{"compound": "rhombohedral Bi2Se3", "space_group": "R-3m", "system": "+1% uniaxial strain along [11-20], other dimensions held", "method": "GFN1-xTB (tight binding)", "E(ε) − E(0) [meV atom⁻¹]": 0.636, "uniaxial stress (tension positive) [GPa]": 0.781}
{"compound": "trigonal Ga2AlBP3Sb", "space_group": "P3m1", "system": "+1.5% biaxial strain in the (0001) plane, other dimensions held", "method": "PET-MAD-S 1.6 (machine-learned potential)", "E(ε) − E(0) [meV atom⁻¹]": 4.842, "average in-plane stress (tensile positive) [GPa]": 2.516}
{"compound": "LiNbO3-type zinc metastannate", "system": "+3.6% uniaxial strain along [1-100]", "method": "rigid-ion Morse (force field)", "E(ε) − E(0) [meV atom⁻¹]": 10.43, "uniaxial stress (tension positive) [GPa]": 8.320}
{"compound": "tetragonal BaGe2As2", "space_group": "P42mc", "system": "+4.5% shear strain between [001] and [100]", "method": "PBEsol", "E(ε) − E(0) [meV atom⁻¹]": 5.133, "σ_shear [GPa]": 1.384}